According to r2SCAN ΔSCF on r2SCAN+rVV10 geometries, a surface Al atom (bonded to 2 F and 3 O; 1.1 Å below the adsorbate-free surface's top heavy atom) beside reacted CH2 (turned into CH2F (with F from the slab, on Al)) on fluorinated α-Al<sub>2</sub>O<sub>3</sub>(0001) surface with 15.3 bridging F atoms per nm² (0.73 nm⁻² coverage) (remark: its lab check passed, but had no case like this; its calibration, in a metal, may not carry over; other products may be lower) has an E<sub>B</sub>(Al 2p3/2) (adsorbate-free surface E<sub>vac</sub> = 0, calibrated to one experimental line) of 81.83 eV.